DFT results

## AlPdZr in No. 74
DFT-r2SCAN results
highest Γ-point phonon frequency of the simulation cell: 436.6 cm-1

## Cd2HgMgTe4 in No. 111
DFT-HSE06 results
highest Γ-point phonon frequency of the simulation cell: 244.3 cm-1
mixing enthalpy with respect to P-43m MgCd3Te4 and P-43m MgHg3Te4: 1.300 meV/atom

## ordered Sr0.5Ca0.5As in No. 187
DFT-HSE06 results
highest Γ-point phonon frequency of the simulation cell: 230.6 cm-1

## ordered Sn0.4Ge0.6 in No. 12
GFN1-xTB (tight binding) results
highest Γ-point phonon frequency of the simulation cell: 255.8 cm-1